magnesium oxide MgO, phosphorus interstitial (P(i)) / r2SCAN meta-GGA (remark: this charge state isn't settled) / distance from the P atom to its nearest neighbour, O (charge +5) 1.53 Å / distance from the P atom to its nearest neighbour, O (charge +3) 1.62 Å / distance from the P atom to its nearest neighbour, O (charge 0) 1.56 Å / distance from the P atom to its nearest neighbour, O (charge -1) 1.63 Å
amorphous indium zinc oxide with an atomic In:Zn ratio of 1:1, O atom (bonded to 2 In and 2 Zn; 2.69 Å from the defect) at interstitial H (charge +1; as a hydroxyl; nearest metals Zn at 2.5 Å, Zn at 2.5 Å, In at 2.8 Å, In at 2.9 Å and In at 3.1 Å) / HSE06 on r²SCAN geometries (remark: such values missed their lab check; a learned potential made the glass) / quadrupole coupling C_Q of ¹⁷O 3.69 MHz
gas-phase reaction AlH2(N(CH3)2) → AlH3 + CH3NCH2 / RPBE//PBE0-D3(BJ) (remark: the same calculation in ωB97M-V missed its lab check on main-group barriers; the saddle lies below the separated products) / activation enthalpy at 298 K (one step) 138.9 kJ/mol
tungsten carbide WC in P-6m2, no. 187, free-standing (10-10) nanofilm (thickness 0.76 nm), 6-atomic-layer slab, asymmetrically terminated, topmost layer C / r2SCAN meta-GGA (remark: not checked against measurements; magnetic here, unlike the bulk, perhaps spuriously) / excess energy over the bulk crystal (0 K) 0.679 eV/atom / excess energy per nominal surface area (0 K) 3.94 J/m²
aqueous [Ga(C2H6O2)(H2O)4]³⁺, octahedral, singlet, ligand bound by 2 alcohol OH, protonated at coordinated alcohol O ×2; ligand, in any protonation state: ethylene glycol / B3LYP-D4/C-PCM with no outer waters / highest harmonic wavenumber 3784 cm-1
aqueous-phase [B(C6H4O2)(OH)2]−, tetrahedral, singlet, ligand bound by 2 phenolic O; ligand, in any protonation state: catecholate / B3LYP-D4/C-PCM with no outer waters / shortest bond length from B to the ligand's phenolic O 1.516 Å / longest bond length from B to the ligand's phenolic O 1.531 Å / bond length from B to hydroxide 1.448 Å
TS3 (aqueous Si–O cleavage by HF2⁻, Si(OH)3-OSi(OH)3 cluster model of SiO2), 3 further explicit waters, etchant at 1 mol/L, associative path; at this point: Si-O breaks / B3LYP-D4/C-PCM / Si-O distance (bond to the leaving group) 2.283 Å / magnitude of the imaginary frequency 117 cm-1
dissociative electron attachment to gas-phase Mo(PF3)4 producing Mo(PF3)3⁻ and PF3 / ωB97M-V//ωB97X-D3(BJ) (remark: not checked against measurements) / thermochemical threshold energy at 0 K -0.24 eV
second transition state in the aqueous cleavage of the Sn-O bond of Sn(OH)3-OZn(OH)(H2O)2 (a cluster model of an oxide of In, Ga, Zn or Sn, such as IGZO or ITO) by HF with H3O⁺, 3 further explicit waters, etchant at 1 mol/L, its parts already together, a path on which the metal first binds the new group; at this point: 2 H transfers / ωB97M-V/SMD//B3LYP-D4 / Sn-O Wiberg bond order (bond to the leaving group) 0.29 / intrinsic atomic orbital charge on the central Sn 1.97 e / intrinsic atomic orbital charge on the leaving O -0.86 e
β-Ga2O3 in C2/m, no. 12, scandium substituting for gallium (ScGa), neutral defects on octahedrally coordinated Ga sites at 1×10²⁰ cm⁻³, lattice constants a > c > b / r²SCAN + T-matrix and Boltzmann transport (remark: this method missed its lab check) / lattice thermal conductivity at 300 K (along a) 14.0 W/(m K) / lattice thermal conductivity at 300 K (along b) 22.6 W/(m K) / lattice thermal conductivity at 300 K (perpendicular to a and b) 18.0 W/(m K)
Cu in Fm-3m, no. 225, manganese as a solute on the (111) face, stepped (332) slab, no reconstruction, step type: B (close-packed, triangular microfacet), terrace width: 11.7 Å, coverage: 1 Mn per 7.6 Å of step, adatom site: terrace hcp / r²SCAN+rVV10 on rescaled PBEsol geometries / magnetic moment of Mn 4.4 μB
NH2 adsorbed on bare bixbyite Y2O3(111), coverage 0.52 per nm², intact / r²SCAN+rVV10 / deformation energy of the surface 1.67 eV / deformation energy of the adsorbate 0.01 eV / interaction energy of the deformed adsorbate and surface -2.76 eV / nonlocal dispersion term of the adsorption energy -0.12 eV / zero-point energy change on adsorption 0.14 eV / highest harmonic wavenumber of the adsorbate 3476 cm-1
InGaZnO4 in P2/m, Zn on Ga's site next to Zn on Ga's site, Ga and Zn ordered in rows, charge 0, spin 1, about C2h symmetry, nucleus: In with 6 O at 2.16 to 2.21 Å, 3.27 Å from the atom with the most spin, mean of 2 alike / r²SCAN on HSE06 geometries / quadrupole coupling eQVzz/h of ¹¹⁵In 173 MHz / net spin on the atom (in its Voronoi cell) -0.002 electrons
aqueous Si(NH2)3-N(CH3)2 + HF + H3O⁺ reaction (Si–N cleavage, SiCN cluster model), microsolvated by 3 additional H2O, c(preassociated etchant) = 1 mol/L, associative path / LC-ωPBE-D3(BJ)/SMD//B3LYP-D4 (remark: this method missed its lab check; probably overstates the barrier, as another protonated group would leave first; ωB97M-V's Si-N barriers are far below those from measured etch rates) / Gibbs energy barrier at 25 °C (largest rise from the reactants or any minimum reached first) 48.4 kJ/mol / log10 of the Eyring rate per bond in s⁻¹ (25 °C, 1 mol/L of preassociated etchant) 4.3
zinc telluride ZnTe, tin substituting for tellurium (SnTe) / DD-RSH-CAM (remark: spin-orbit coupling matters here, and is left out) / transition level above valence band (+1/0) 0.58 eV / transition level below conduction band (+1/0) 2.22 eV / transition level above valence band (0/-1) 1.21 eV / transition level below conduction band (0/-1) 1.60 eV / transition level above valence band (-1/-2) 1.78 eV / transition level below conduction band (-1/-2) 1.03 eV
clean Rh(111), S atom (in C4H9S; bonded to C, and to 3 Rh of the surface) of reacted BuSH (split into C4H9S (on Rh) and H (on Rh)), surface coverage 1.01 nm⁻² / r²SCAN ΔSCF on r²SCAN+rVV10 geometries (remark: not checked against measurements; other products may be lower) / core-level S 2p3/2 binding-energy shift (relative to S bonded to H and C in gaseous BuSH, after adding the adsorbate-free surface's work function) -1.08 eV / initial-state part of the S 2p3/2 shift (relative to S bonded to H and C in gaseous BuSH, after adding the adsorbate-free surface's work function) 2.79 eV / final-state (screening) part of the S 2p3/2 shift (relative to S bonded to H and C in gaseous BuSH, after adding the adsorbate-free surface's work function) -3.87 eV
amorphous indium zinc oxide with an atomic In:Zn ratio of 1:5, O atom (bonded to 5 Zn at 1.98 to 2.38 Å), defect-free, melt-quenched sample 1 / HSE06 on r²SCAN geometries (remark: such values missed their lab check; a learned potential made the glass) / quadrupole coupling C_Q of ¹⁷O -1.99 MHz
InGaZnO4 (space group R3m) doped with 1.4×10²¹ cm⁻³ Ge on 11.1% of the Zn sites, layered Ga/Zn ordering, periodically repeated neutral impurities, r2SCAN lattice of the pure host crystal, spin-orbit coupling not included / r2SCAN meta-GGA (remark: not checked against measurements) / number of free electrons per dopant 2
parallel-stacked bilayer MoSe2 in AbA BcB registry, P = 2 GPa along the layer normal, ABC notation starting at the bottom, uppercase for anion sites / r²SCAN+rVV10 (remark: not checked against measurements) / electron transfer from the lower layer to the upper 2.46 ×10¹² cm⁻²
gallium phosphide GaP in P6_3mc, no. 186, glide by [0001] on the (10-10) slip plane, interplanar spacing 2.22 Å at the slip plane / LDA on r²SCAN geometries (remark: not checked against measurements) / unstable stacking fault energy (relaxed only along the normal) 1662 mJ/m²
Sn6 cluster adsorbed on clean alpha-Al2O3(0001), prior to any reaction with the substrate / HSE06+D3(BJ)//r²SCAN+rVV10 (remark: the same calculation in r2SCAN+rVV10 missed its lab check; the program warned about an electronic state; the flat form isn't level) / energy of the heaped or upright form less the flat-lying form -0.31 eV
the gas-phase dissociation HfCl2(OH)⁺ → HfCl(OH) + Cl⁺ / ωB97M-V//ωB97X-D3(BJ) (remark: not checked against measurements; the spin-orbit correction may lower a closed shell slightly too much) / dissociation energy at 0 K 10.69 eV
zinc oxide ZnO, aluminum–tin defect pair (AlZn–SnZn), charge +1, atom: Sn with 4 O at 2.11 to 2.39 Å, part of the defect / r²SCAN ΔSCF (remark: such values missed their lab check, which had only other elements) / core-level Sn 3d binding-energy shift (relative to Sn on Zn's site at charge +2) -1.93 eV / initial-state part of the Sn 3d shift (relative to Sn on Zn's site at charge +2) -1.46 eV / final-state (screening) part of the Sn 3d shift (relative to Sn on Zn's site at charge +2) -0.47 eV
Ta in Im-3m, no. 229, pure shear stress on the (123) plane in the [11-1] direction / r2SCAN meta-GGA / true shear stress (at 24.5% shear strain) 9.40 GPa / true shear stress (at 24.9% shear strain) 9.21 GPa / true shear stress (at 25.4% shear strain) 9.00 GPa / true shear stress (at 26.2% shear strain) 8.13 GPa